Calculated properties

yttrium orthovanadate (Cmcm), hafnium incorporated on the yttrium sublattice, sublattice concentration 1/6
functional: r2SCAN+rVV10
M$_{tot}$ per cell: 0.973 μ_B
largest atomic spin magnetic moment: 0.174 μ_B

PdCoGe (P$\bar{6}$2m), neutral germanium-site vacancy (next to 3 Co, 2 Ge and 6 Pd), supercell of 27 atoms
functional: HSE06
remark: not the ground state; doubtful
M$_{tot}$ per cell: 16.35 μ_B

KPtO$_6$I (P312), fluorine incorporated on the oxygen sublattice, sublattice concentration 1/18
functional: r²SCAN
M$_{tot}$ per cell: 1 μ_B
largest atomic spin magnetic moment: 0.217 μ_B

In7P3As4 (R3m), neutral In vacancy (site 2 of 7), 42-atom cell
functional: PBEsol
remark: doubtful: the moment doesn't fit the electron count, so bands are partly filled on this k-mesh
M$_{tot}$ per cell: 0.667 μ_B
largest atomic spin magnetic moment: 0.108 μ_B

In$_2$Ga$_2$SSe$_3$ (P3m1), zinc incorporated on the indium sublattice (next to 1 In and 3 S), sublattice concentration 1/8
functional: r2SCAN+D3(BJ)
remark: doubtful: the moment doesn't fit the electron count, so bands are partly filled on this k-mesh
M$_{tot}$ per cell: 0.556 μ_B
largest atomic spin magnetic moment: 0.034 μ_B

In$_5$GaP$_6$ (C222), neutral phosphorus-site vacancy (next to 1 Ga and 3 In), supercell of 24 atoms
functional: TPSS
remark: doubtful
M$_{tot}$ per cell: 0.333 μ_B
largest atomic spin magnetic moment: 0.051 μ_B

FrCu$_3$S$_2$ (P$\bar{3}$m1), neutral sulfur-on-copper antisite defect, supercell of 36 atoms
functional: DSH
remark: doubtful
M$_{tot}$ per cell: 1 μ_B

Ba$_2$RuInO$_6$ (Fm$\bar{3}$m), phosphorus incorporated on the oxygen sublattice, sublattice concentration 1/18
functional: r²SCAN
remark: not the ground state
M$_{tot}$ per cell: 8 μ_B
largest atomic spin magnetic moment: 1.734 μ_B

In$_2$Ga$_2$P$_3$As (R3m), neutral hydrogen interstitial, supercell of 48 atoms
functional: PBEsol
remark: doubtful
M$_{tot}$ per cell: 0.500 μ_B
largest atomic spin magnetic moment: 0.030 μ_B

lutetium pyrosilicate (C2/m), lithium incorporated on the silicon sublattice, sublattice concentration 1/6
functional: AM05
M$_{tot}$ per cell: 3 μ_B
largest atomic spin magnetic moment: 0.648 μ_B

Rb$_2$Cu$_2$TiS$_4$ (P4$_2$/mcm), indium incorporated on the titanium sublattice, sublattice concentration 1/4
functional: TM
remark: doubtful: the moment doesn't fit the electron count, so bands are partly filled on this k-mesh
M$_{tot}$ per cell: 0.576 μ_B
largest atomic spin magnetic moment: 0.065 μ_B

scandium(III) selenide (C2/c), neutral selenium-site vacancy (site 2 of 2), supercell of 30 atoms
functional: r2SCAN+rVV10
remark: doubtful: the moment doesn't fit the electron count, so bands are partly filled on this k-mesh
M$_{tot}$ per cell: 1.079 μ_B
largest atomic spin magnetic moment: 0.126 μ_B

Rb$_2$Mn$_3$Se$_4$ (Ibam), neutral interstitial manganese, supercell of 36 atoms
functional: HLE16
remark: not the ground state
M$_{tot}$ per cell: 63 μ_B
largest atomic spin magnetic moment: 4.558 μ_B

CsGeO$_6$I (P312), neutral lithium interstitial, supercell of 27 atoms
functional: r²SCAN
M$_{tot}$ per cell: 1 μ_B
largest atomic spin magnetic moment: 0.135 μ_B

TiC$_2$O$_6$ (P2$_1$/c), bismuth incorporated on the titanium sublattice, sublattice concentration 1/4
functional: PBEsol
remark: doubtful: the cell isn't fully relaxed
M$_{tot}$ per cell: 1 μ_B
largest atomic spin magnetic moment: 0.093 μ_B

orthorhombic LaInO3 (Pnma), Re substituting for In, 25% Re
functional: GAM
M$_{tot}$ per cell: 2.001 μ_B
largest atomic spin magnetic moment: 1.654 μ_B

magnesium orthosilicate (P$\bar{3}$m1), silver incorporated on the silicon sublattice, sublattice concentration 1/4
functional: PBEsol
M$_{tot}$ per cell: 0.999 μ_B
largest atomic spin magnetic moment: 0.467 μ_B

NiAs-type barium monoxide, lutetium incorporated on the barium sublattice, sublattice concentration 1/18
functional: r²SCAN
remark: doubtful
M$_{tot}$ per cell: 0.006 μ_B
largest atomic spin magnetic moment: 0.000 μ_B

Sr3GeO5 (P-43m), Al substituting for Ge, 1 in 4
functional: r²SCAN
M$_{tot}$ per cell: 1 μ_B
largest atomic spin magnetic moment: 0.236 μ_B

YScAs2O8 (I-4m2), neutral H interstitial, 36-atom cell
functional: r²SCAN
M$_{tot}$ per cell: 1 μ_B
largest atomic spin magnetic moment: 0.205 μ_B

Li$_4$BaAs$_2$ (R$\bar{3}$m), silicon incorporated on the arsenic sublattice, sublattice concentration 1/14
functional: N12
remark: doubtful
M$_{tot}$ per cell: 0.383 μ_B
largest atomic spin magnetic moment: 0.040 μ_B

MgVI$_4$ (R$\bar{3}$m), lithium incorporated on the magnesium sublattice, sublattice concentration 1/4
functional: r2SCAN+D3(BJ)-ATM
remark: doubtful: the moment doesn't fit the electron count, so bands are partly filled on this k-mesh
M$_{tot}$ per cell: 11.19 μ_B
largest atomic spin magnetic moment: 2.734 μ_B

MnGa$_2$S$_3$Te (P1), zinc incorporated on the gallium sublattice (site 1 of 2), sublattice concentration 1/10
functional: r2SCAN+rVV10
M$_{tot}$ per cell: 24 μ_B
largest atomic spin magnetic moment: 4.334 μ_B

Mg$_2$Ga$_{10}$B$_3$N$_3$P$_{12}$ (Cm), large pair separation
functional: LDA
remark: doubtful
M$_{tot}$ per cell: 0.438 μ_B
largest atomic spin magnetic moment: 0.062 μ_B